At the r²SCAN level, CaGa (Pnma) shows a Bader volume averaged over Ca sites of 16.3 Å^3 and a Bader volume averaged over Ga sites of 36.3 Å^3.

According to HSE, monoclinic WTa4Se10 (Cm, No. 8) has a calculated bandgap of 0.00 eV.

At the r²SCAN level, rhombohedral CuCa2O2Cl (R-3m, No. 166) shows a formation energy of -2.44 eV per atom.

According to r2SCAN+rVV10, orthorhombic MnSeAt (Pmmn, No. 59) has a volume of 29.1 A^3/atom.

At the HSE level, monoclinic NiAg2K2Cl6 (C2/m, No. 12) shows a size of the largest magnetic moment inside any nickel atomic sphere of 1.71 μB.

According to r²SCAN, AgSi23 (Pm-3n) has a density of states at the Fermi level of 0.11 per eV per atom.

At the r2SCAN+rVV10 level, CsAcPo2 (R-3m) shows a shortest Ac–Po distance of 3.42 Å and a shortest Cs–Po distance of 3.89 Å.

At the r²SCAN level, EuScAs (I4/mmm) shows an occupied As 4s band centre relative to EF of -11.06 eV, an As 4p electron count per atom (filled states) of 3.9 and an occupied As 4p band centre relative to EF of -3.06 eV.

At the HSE level, RbLaCdTe3 (Cmcm) shows a calculated direct gap Eg^dir of 2.40 eV, a calculated band-gap energy (incl. SOC) of 2.12 eV and a calculated SOC-corrected minimum direct gap of 2.14 eV.

According to r²SCAN, orthorhombic Ru3NiHf4 (Pmmm, No. 47) has a Hf 5d PDOS at EF (states/eV/Hf atom) of 0.28, a Ni 3d PDOS at EF (states/eV/Ni atom) of 0.36 and a Ru 4d PDOS at EF (states/eV/Ru atom) of 0.15.

At the r2SCAN+U level, monoclinic Cr2BaNaF9 (P21/c, No. 14) shows a sodium electric field gradient (Vzz) of 0.93 ×10²¹ V/m², a Na quadrupolar asymmetry parameter ηQ of 0.88, a magnitude of the Na quadrupole coupling constant of 2.33 MHz, a highest Na NQR frequency of 1.31 MHz, a barium electric field gradient (Vzz) of 5.57 ×10²¹ V/m² and a Ba quadrupolar asymmetry parameter ηQ of 0.31.

At the r²SCAN level, tetragonal MnZrGe (P4/nmm, No. 129) shows a Ge 4p electron count per atom (filled states) of 3.3 and an occupied Ge 4p band centre relative to EF of -3.25 eV.